First-principles data

GGA-PBEsol predicts that hexagonal strontium nickelate (uniaxially strained by +3% along [1-100]) has a volume of 12 Å³/atom.

TPSS predicts that monoclinic KLiZn3O4 (Cm) ((001)-plane biaxial strain: +0.5%) has a calculated smallest direct gap of 1.733 eV.

PBEsol+SOC gives tetragonal TaCo2 (I4/mmm) a net moment of 0.7 μB/atom.

GGA-PBEsol predicts that cubic Ru2FeAl (Fm-3m) ((110)-plane biaxial strain: -0.8%) (remark: not the ground state) has a density of states within about 0.2 eV of the Fermi level of 0.713 states/eV per atom, a mean Fermi velocity of 3.193 10⁵ m/s, a spin polarisation near the Fermi level of 56.08 %, a largest spin moment on one atom of 2.581 μB, a magnetocrystalline anisotropy (positive for an easy axis) of -0.004 meV/atom and a magnetocrystalline anisotropy per volume (positive for an easy axis) of -0.051 MJ/m³.

HSE gives monoclinic RbVCl6 (C2/m) a volume of 32 Å³/atom.

GGA-PBEsol predicts that orthorhombic Fe5Co6Ga (Cmmm) (sheared by +2.25% between the [001] and [010] axes) has a net moment of 1.9 μB/atom.

r²SCAN predicts that tetragonal Mo3Fe2 (P4/mmm) has an energy of formation of 0.2 eV/atom.

r2SCAN+rVV10 gives monoclinic Ge2H6Zn (P2_1/c) a volume of 13 Å³/atom.

GGA-PBEsol predicts that Rb4O8ICl3 (Imm2) has a mean electron mass of 0.84 m_e.

PET-MAD-S 1.6 (machine-learned potential) gives tetragonal CaIn2Sb (P4/mmm) a volume of 27 Å³/atom.

TM gives MnN (I4/mmm) (+2% biaxial strain in the (001) plane, other dimensions held) a net moment of 0.0 μB/atom.

r²SCAN predicts that tetragonal PtZn3 (I4/mmm) has a volume of 14 Å³/atom.

HSE06+D3(BJ) predicts that orthorhombic C4H10N2O4 (Pccn) (under biaxial strain of +2% in the (010) plane, other dimensions fixed) has a calculated smallest direct gap of 6.998 eV.

DD-RSH-CAM predicts that triclinic C20H14N2 (P-1) has a calculated smallest direct gap of 4.049 eV.

TASK gives tetragonal BeCd3S4 (I-42m) (uniaxially strained by +2% along [110]) a mean electron mass of 0.25 m_e.

HSE gives rhombohedral Sr2SBr2 (R-3m) a calculated smallest direct gap of 5.130 eV.

TPSS predicts that A15 Nb3Pt (Pm-3n) has a density of states within about 0.2 eV of the Fermi level of 1.316 states/eV per atom.

r²SCAN gives orthorhombic Mn4FeNi3 (Pmmm) a net moment of 2.2 μB/atom.

GGA-PBEsol predicts that tetragonal MgSc2Fe (P4/mmm) has a bulk modulus of 68 GPa.

HSE06+D3(BJ) predicts that monoclinic C8H10N2O3 (Cc) (8 GPa) has a calculated band gap of 3.2 eV.

r²SCAN gives orthorhombic Ag2SiTe3 (Imm2) (+1.5% strain along [100], no Poisson relaxation) a mean distance to the nearest neighbour of 2.620 Å, a shortest distance from Te to its first shell of neighbours of 2.502 Å and a longest distance from Te to its first shell of neighbours of 2.817 Å.

r²SCAN predicts that cubic In6Al2O (Fm-3m) has an energy of formation of 0.0 eV/atom.

PET-OMat-S (machine-learned potential) gives monoclinic Y6P3As2Bi (C2/m) a bulk modulus of 72 GPa.

HSE predicts that monoclinic HfZr3Si8 (Cm) (chemically ordered, Cm) has a density of states within about 0.4 eV of the Fermi level of 0.224 states/eV per atom.